Computed values

| Formula | System | Functional | Remark | d(Cu–N) at the transition state for the bond being cleaved [Å] | N–H distance in the transition state, forming bond [Å] | ν‡ (magnitude of the imaginary frequency, fixed slab) [cm-1] | q<sub>ads</sub>(TS), net Bader charge [e] | ZPE correction to E<sub>a</sub>,fwd [eV] |
|---|---|---|---|---|---|---|---|---|
| reaction Cu(Me-amd)* + H* → Cu* + HMe-amd* on Al-terminated θ-CuAl2(001) precovered with 16.4 H per nm² | 1.46 nm² cell, HMe-amd: N,N'-dimethylacetamidine, Me-amd: N,N'-dimethylacetamidinate | rev-vdW-DF2 | the barrier may be too high, as the path starts above the reactants' lowest state; the surface itself rearranges; the layer rearranges into a higher form than its reference, and a lower one may exist; the search may have missed a lower arrangement of the layer; may include a further rebuilding of the surface; a lower path, on which other bonds change too, may exist; the barrier may be too low, as DFT didn't follow the whole path; DFT didn't follow the whole path | 2.16 | 1.36 | 1364 | -1.03 | -0.07 |